{"formula": "NaPSn", "sg": "P6_3mc", "xc": "DFT-r2SCAN", "mean atomic volume [Å³/atom]": 25.5}
{"formula": "SrAs2O6", "sg": "P-31m", "xc": "DFT-r2SCAN", "total (electronic + ionic) dielectric constant": 9.7}
{"formula": "Bi2IBr", "sg": "C2/m", "xc": "r2SCAN+rVV10", "DOS effective mass of electrons mde [m_0]": 0.32, "smallest principal value of the conduction-band effective mass tensor [m_0]": 0.12, "m*e along the heaviest axis [m_0]": 1.59, "vertical energy gap from the conduction band edge to the next band up [eV]": 0.77, "m*_DOS,h [m_0]": 1.14, "hole effective mass in the lightest direction [m_0]": 0.37}
{"formula": "AgLaOTe", "sg": "P4/nmm", "xc": "DFT-HSE06", "calculated direct gap Eg^dir [eV]": 2.40}